Calculations on a single Al adatom at a B step (with a triangular microfacet) of Pt(111) with RPBE (remark: the same calculation in r2SCAN+rVV10 missed its lab check on barriers; the program warned about an electronic state) yield a barrier for descending the step by a hop, from its upper edge of 0.363 eV, a barrier for descending the step by exchange, from its upper edge of 0.302 eV and a Ehrlich-Schwoebel barrier by exchange (descent saddle less terrace saddle) of 0.119 eV.